First-principles data

We ran DFT (r2SCAN) on Nb8C7 (Fm-3m) and found that its share of sunlight that a flat surface absorbs is 42 %, its plasmonic quality −ε1/ε2 at 633 nm is 0.00, its reflectance at 633 nm is 51 %, its transmittance of daylight through a film 10 nm thick is 22 %, its contrast of the reflectance between polarisations at 633 nm is 0 points and its ratio of the second-greatest to the greatest of the three principal plasma energies is 1. We ran DFT (r2SCAN) on MgGa<sub>2</sub> (I4<sub>1</sub>/amd) and found that its share of sunlight that a flat surface absorbs is 12 %, its plasmonic quality −ε1/ε2 at 633 nm is 2.05, its reflectance at 633 nm is 88 % and its transmittance of daylight through a film 10 nm thick is 12 %. When MgIn<sub>2</sub>Sn<sub>2</sub> (C2/m) is calculated with DFT (r2SCAN), the share of sunlight that a flat surface absorbs is 15 %, the plasmonic quality −ε1/ε2 at 532 nm is 1.89, the reflectance at 532 nm is 86 % and the transmittance of daylight through a film 10 nm thick is 11 %. We ran DFT (r2SCAN) on Li<sub>15</sub>Cu<sub>8</sub>Si<sub>8</sub> (R3m) and found that its share of sunlight that a flat surface absorbs is 35 %, its plasmonic quality −ε1/ε2 at 532 nm is 0.00, its reflectance at 532 nm is 23 %, its transmittance of daylight through a film 10 nm thick is 66 %, its contrast of the reflectance between polarisations at 532 nm is 2 points and its ratio of the second-greatest to the greatest of the three principal plasma energies is 1. When BaPt<sub>5</sub> (P6/mmm) is calculated with DFT (r2SCAN), the share of sunlight that a flat surface absorbs is 35 %, the plasmonic quality −ε1/ε2 at 250 nm is 0.12, the reflectance at 250 nm is 38 %, the transmittance of daylight through a film 10 nm thick is 19 %, the contrast of the reflectance between polarisations at 250 nm is 2 points and the ratio of the second-greatest to the greatest of the three principal plasma energies is 0.80. We ran r2SCAN+rVV10 on IrTeCl (P4<sub>2</sub>/mmc) and found that its share of sunlight that a flat surface absorbs is 58 %, its plasmonic quality −ε1/ε2 at 633 nm is 0.00 and its reflectance at 633 nm is 42 %. We ran r2SCAN+rVV10 on ScNiSi<sub>3</sub> (Cmmm) and found that its share of sunlight that a flat surface absorbs is 46 %, its plasmonic quality −ε1/ε2 at 633 nm is 0.00, its reflectance at 633 nm is 52 % and its contrast of the reflectance between polarisations at 633 nm is 5 points. We ran DFT (r2SCAN) on CsCl-type ScRu and found that its share of sunlight that a flat surface absorbs is 38 %, its plasmonic quality −ε1/ε2 at 633 nm is 0.00, its reflectance at 633 nm is 28 %, its transmittance of daylight through a film 10 nm thick is 38 %, its contrast of the reflectance between polarisations at 633 nm is 0 points and its mean ε2 of the transitions between bands from 800 to 2500 nm is 7.1. We ran r2SCAN+rVV10 on Ti<sub>2</sub>InN (P6<sub>3</sub>/mmc) and found that its share of sunlight that a flat surface absorbs is 46 %, its plasmonic quality −ε1/ε2 at 633 nm is 0.00 and its reflectance at 633 nm is 54 %. When Hf<sub>3</sub>PdN (Cmcm) is calculated with r2SCAN+rVV10, the share of sunlight that a flat surface absorbs is 45 %, the plasmonic quality −ε1/ε2 at 633 nm is 0.01, the reflectance at 633 nm is 54 % and the contrast of the reflectance between polarisations at 633 nm is 6 points. We ran DFT (r2SCAN) on SrNi<sub>2</sub>Ge<sub>2</sub> (I4/mmm) and found that its share of sunlight that a flat surface absorbs is 45 %, its plasmonic quality −ε1/ε2 at 633 nm is 0.00, its reflectance at 633 nm is 37 %, its transmittance of daylight through a film 10 nm thick is 36 %, its contrast of the reflectance between polarisations at 633 nm is 10 points and its ratio of the second-greatest to the greatest of the three principal plasma energies is 1. When Mg<sub>2</sub>Pd<sub>3</sub>CuBi<sub>3</sub> (P3m1) is calculated with r2SCAN+rVV10, the share of sunlight that a flat surface absorbs is 39 % and the plasmonic quality −ε1/ε2 at 800 nm is 1.05.